DFT results

Task: estimate the DFT-r2SCAN result for AlGaY₄ (space group C2/c).
Answer: shortest Y–Ga distance 3.00 Å and shortest Y–Al distance 3.14 Å

Q: What does DFT-r2SCAN give for Pt₄Ir (space group R3̄m)?
A: The volume is 15.1 Å³ per atom.